crystal & space group & system & theory & remark & hole mass (harmonic mean over directions) [m_e] \\
\hline
AuS2Cl & C2221 & +1% uniaxial strain along [100] & rev-vdW-DF2 & doubtful: two programs disagree under rev-vdW-DF2 & 1.512 \\
fcc Ar & Fm-3m & - & rVV10 & doubtful & 2.305 \\